Calculated properties

crystal & space group & system & functional & result \\
\hline
LiHf2ZrRu2Ir3Al2Si & #44 & - & r2SCAN & cell volume per atom 15.2 Å³ per atom \\
Ta2WCu & #129 & - & r2SCAN & net magnetic moment μ 0.00 Bohr magnetons per atom \\
LiFeB2O5 & P-1 & (01-1) surface, on: anion & r2SCAN+U & H adsorption energy at an anion site -1.06 eV \\
Li2AgAs & Cmcm & - & r2SCAN+rVV10 & crystal density 4.68 g/cm3; energy above the convex hull of competing phases 49 meV per atom; energy of cohesion 2.87 eV/atom \\